crystal; system; functional; remark; log10 of the uptake rate ratio of W(110) to Si3N4 at 150 °C
bare W(110) versus amorphous Si3N4 with 4.3 NH2 and 4.3 NH per nm²; "initial uptake of bis(cyclopentadienyl)dimethylhafnium after the inhibitor bis(dimethylamino)dimethylsilane (100 Pa; a layer with a one-molecule gap in each cell wherever it stays), precursor at 10 Pa"; transition-state theory on r²SCAN+rVV10 (no better than guessing on published processes); "this method missed its lab check on sticking probabilities; first steps on ideal surfaces, not a film's selectivity; one patch of a glass that a learned potential made; the slab has a lower form; this approach missed its lab check on selectivity; uptake on W(110) is rough"; 8.1